Simulation summary

[DFT-r2SCAN] Au3 Cr1 (Pmmn): mean atoms-in-molecules (AIM) basin volume for Cr = 11.2 Å3, mean atoms-in-molecules (AIM) basin volume for Au = 18.9 Å3
[DFT-r2SCAN] Ba1 Ge2 Mg1 (Pnma): Mg quadrupolar coupling constant CQ (absolute value) = 4.48 MHz, Mg NQR frequency ν_NQR (highest line) = 1.30 MHz
[DFT-r2SCAN] Mn1 Pt5 Se1 (P4/mmm): shortest Pt–Se bond length = 2.62 Å, shortest Mn–Pt bond length = 2.77 Å, Pt–Pt nearest-neighbor distance = 2.77 Å
[DFT-r2SCAN] O12 P3 Sb1 Ti1 (R3c): mean atoms-in-molecules (AIM) basin volume for Ti = 6.7 Å3, mean atoms-in-molecules (AIM) basin volume for Sb = 8.3 Å3, mean atoms-in-molecules (AIM) basin volume for P = 2.8 Å3, mean atoms-in-molecules (AIM) basin volume for O = 16.1 Å3